Computed values

trigonal Co₅RuNi₆Cu₃ (P31m) was studied in DFT (PBEsol), where its volume equals 10.8 Å³ per atom.

Within DFT-LDA, a neutral Y-on-Ga antisite defect in monoclinic YGaI₄ (C2/m) (relative to the pure elements, supercell of 36 atoms) (remark: doubtful: it includes the strain energy of another functional's geometry) is found to have a defect formation energy of -1.38 eV.

Within HSE06 hybrid DFT, MgNi5AsP (C2/c) is found to have a volume of 12.6 Å³ per atom.

EuAu2Ge2 (I4/mmm) was studied in DFT (PBEsol), where its density of states within about 0.4 eV of the Fermi level equals 1.570 states/eV per atom, its spin polarisation near the Fermi level equals 80.43 % and its largest spin moment on one atom equals 6.776 μB.

the monoclinic CaNi₂In₂ (010) surface (C2/m) (11.9 Å thick film) was studied in HSE12s, where its density of states within about 0.2 eV of the Fermi level equals 0.488 states/eV per atom.

Within DFT (PBEsol), Cd substituting for In (5-fold site) in orthorhombic BaIrPdIn₂ (Cmme) (substitution level 1/12) is found to have a substitution energy of 0.53 eV.

Within r²SCAN-L, Al substituting for In (site 1 of 2) in tetragonal MnPt₁₂In₃ (P4/mmm) (substitution level 1/6) is found to have a density of states within about 0.4 eV of the Fermi level of 0.683 states/eV per atom, a spin polarisation near the Fermi level of 10.74 %, a net spin moment of the cell of 8.151 μB and a largest spin moment on one atom of 3.813 μB.

orthorhombic Pd₄NiCuSn₂ (Pmmm) was studied in PBEsol+DMFT, where its largest lasting moment of a d shell in the paramagnet equals 0.063 μB and its largest instantaneous moment of a d shell equals 0.978 μB.

Within r²SCAN+SOC, In substituting for Sn (site 2 of 3) in orthorhombic La₂Pd₃TiSn₄ (C222) (substitution level 1/12) is found to have a density of states within about 0.4 eV of the Fermi level of 0.517 states/eV per atom.

A (100) film of Ca2AgIn (about 10 Å thick ({110} on the underlying cubic axes), with Ba for the outermost Ca) was studied in DFT (PBEsol), where its density of states within about 0.2 eV of the Fermi level equals 0.710 states/eV per atom.

Within PBEsol+DMFT, the tetragonal V₄SiSb₂ (101) surface (I4/mcm) (4.2 Å thick film) is found to have a largest lasting moment of a d shell in the paramagnet of 0.647 μB, a largest instantaneous moment of a d shell of 2.028 μB and a mass enhancement of the quasiparticles of 1.418.

orthorhombic K₂RbTlCd₂Si₂S₈ (P222) was studied in WC (remark: doubtful: it includes the strain energy of another functional's geometry), where its energy of formation equals -0.93 eV per atom.

Within GFN1-xTB (tight binding), Ga substituting for Si (site 1 of 2) in trigonal Ge₃Si₂C (P3m1) (substitution level 1/18) is found to have a density of states within about 0.4 eV of the Fermi level of 0.132 states/eV per atom.

tetragonal TiCoAl₂ (P4/mmm) was studied in AM05, where its density of states within about 0.4 eV of the Fermi level equals 0.771 states/eV per atom.

The (10-10) surface of Hf6ZrTi2 (P6/mmm) (16.8 Å film) was studied in HSE06 hybrid DFT, where its calculated band gap equals 0.00 eV.

monoclinic BaRuO₄F (C2/m) was studied in HISS (remark: doubtful: the cells may be in different spin or electronic states, so their differences needn't come from the stated change), where its calculated widest gap near the Fermi level equals 2.540 eV, its calculated gap between filled and empty levels equals 0.061 eV and its largest spin moment on one atom equals 0.545 μB.

The (110) surface of KTaN2 (I-42d) (4.1 Å film) was studied in r2SCAN meta-GGA, where its ionization potential equals 3.75 eV.

Within SevenNet-0 (machine-learned potential), a neutral vacancy on the Rh sublattice (site 2 of 3) in tetragonal La₂YRh₄Sb₃ (P-4m2) (relative to the pure elements, supercell of 30 atoms) is found to have a defect formation energy of 0.78 eV.

Within r2SCAN meta-GGA, hexagonal LaPt₂Ni₃ (P6/mmm) is found to have a lattice constant a of 5.194 Å, a lattice constant c of 4.158 Å, a density of 12.05 g/cm³, a mean distance to the nearest neighbour of 2.636 Å and a mean distance from La to its 18 nearest neighbours of 3.217 Å.

Within r2SCAN meta-GGA, Zr substituting for Sc in monoclinic scandium digermanide (C2/c) (substitution level 1/10) is found to have a density of states within about 0.4 eV of the Fermi level of 0.360 states/eV per atom.

Within DFT-LDA, Te2As2S (P-1) (remark: doubtful: it includes the strain energy of another functional's geometry) is found to have an energy of formation of -0.01 eV per atom.

Within r2SCAN meta-GGA, Bi substituting for Se in rhombohedral CuGePSe (R3m) (substitution level 1/13) is found to have a density of states within about 0.4 eV of the Fermi level of 0.220 states/eV per atom.

Within r2SCAN meta-GGA, the (110) surface of Heusler YAu2In (Fm-3m) (7.3 Å film) is found to have a surface energy of 1.00 J/m².

As substituting for Sb in orthorhombic Y₃SbO₇ (Cmcm) (substitution level 1/4) was studied in HSE06 hybrid DFT, where its calculated widest gap near the Fermi level equals 4.913 eV and its calculated gap between filled and empty levels equals 4.913 eV.

tetragonal CsTl₃Cd₂Ti₂O₈ (P-4) was studied in DFT-LDA (remark: doubtful: it includes the strain energy of another functional's geometry), where its energy of mixing from Cs2CdTiO4 and Tl2CdTiO4 in the I-4 structure equals 3.071 meV/atom.

Within rev-vdW-DF2, monoclinic Bi₄SeTe₅ (P2/m) is found to have an energy of formation of -0.26 eV per atom.

The (010) surface of LiLa2ReO6 (P21/c) (8.5 Å film) was studied in HSE06 hybrid DFT, where its ionization potential equals 5.27 eV.

ilmenite-type magnesium titanium trioxide was studied in r2SCAN meta-GGA, where its calculated widest gap near the Fermi level equals 4.057 eV and its calculated gap between filled and empty levels equals 4.057 eV. In experiments on MgTiO3 (R-3), the band gap is 3.7 eV (298 K).

monoclinic Bi₂InO₄F (C2/m) was studied in SG4, where its mean electron mass equals 0.49 electron masses.

Ge substituting for B (site 1 of 2) in triclinic InAl₃B₂As₆ (P1) (substitution level 1/4) was studied in r2SCAN meta-GGA, where its lattice constant a equals 3.951 Å, its lattice constant b equals 6.833 Å, its lattice constant c equals 10.39 Å, its mean distance from the doped site to its 4 nearest neighbours equals 2.585 Å and its change in volume per atom equals 4.239 %.

The (010) surface of Rh5Sn (Cmmm) (11.6 Å film) was studied in r²SCAN+SOC, where its work function equals 4.87 eV.

Pb substituting for Ta in tetragonal TiTaV₂Ge₂ (P4mm) (substitution level 1/4) was studied in r2SCAN meta-GGA, where its substitution energy equals 4.28 eV.